Simulation summary

We ran HSE06 on r2SCAN+rVV10 geometries on a Pca2_1 ZrO2 (001) slab in vacuum (6 cation layers) (ε_biaxial = +1.5%, 1 OH⁻(ads) on P+ and 1 H⁺(ads) on P− per cell of area 27 Å², polar axis ∥ [001]) (remark: not checked against measurements; sensitive to the arrangement of H; the k-mesh can miss a band edge) and found that its ionisation energy of the positively polarised face is 7.36 eV, its ionisation energy I of the surface with negative bound charge is 7.11 eV, its EA (positive polar face) is 2.29 eV, its electron affinity χ of the negatively poled surface is 2.03 eV and its calculated band gap (counting any surface states) is 5.1 eV. When a substrate-free HfO2 film 5 cation layers thick, cut parallel to the (011) plane of the monoclinic P21/c crystal (nothing adsorbed on either face) is calculated with HSE06 on r2SCAN+rVV10 geometries (remark: this method missed its lab check; the k-mesh can miss a band edge), the depth of the bulk valence band maximum below the higher of the two surface vacuum levels is 7.71 eV and the ionisation energy I from bulk E_v at the face with lower E_vac is 7.09 eV. We ran one-shot HSE06 on r2SCAN+rVV10 orbitals and geometries on a Pca2_1 Hf0.5Zr0.5O2 (100) slab in vacuum (12 cation layers) (polar axis along c, alternating Hf and Zr planes, clean surfaces) (remark: not checked against measurements; the k-mesh can miss a band edge) and found that its ionisation energy of the positively polarised face is 7.89 eV, its ionisation energy I of the surface with negative bound charge is 8.35 eV, its EA (positive polar face) is 3.04 eV, its electron affinity χ of the negatively poled surface is 3.50 eV and its calculated band gap (counting any surface states) is 4.8 eV.